Computed values

Formula	System	Functional	Nearest-neighbour Se–F distance, charge state +5 [angstrom]	Se displacement from the ideal lattice site, charge state +5 [angstrom]	Nearest-neighbour Se–F distance, charge state +3 [angstrom]	Se displacement from the ideal lattice site, charge state +3 [angstrom]	Nearest-neighbour Se–F distance, charge state +1 [angstrom]	Se displacement from the ideal lattice site, charge state +1 [angstrom]
cubic calcium difluoride	fluorine-site selenium	HSE06	1.80	2.08	1.94	1.80	2.08	0.03